Q: What does r2SCAN give for diffusion of the Ni self-interstitial along the Σ11 (113)[1-10] symmetric tilt grain boundary in fluorite NiSi2 (remark: not checked against measurements; the defect's lowest form includes an antisite, and might come apart; a path might leave an antisite behind)?
A: The migration barrier (along [33-2]) is 1.55 eV, the migration barrier in the easiest direction minus the bulk's is -1.03 eV and the migration barrier in the easiest direction minus the bulk's, plus the segregation energy is -2.68 eV.

Q: What does r2SCAN give for V(Zr)-mediated Nb(Zr) diffusion in monoclinic ZrO2 [P2_1/c] (path: the lowest for long-range travel along one line, charge -3) (remark: not checked against measurements)?
A: The migration barrier is 3.12 eV.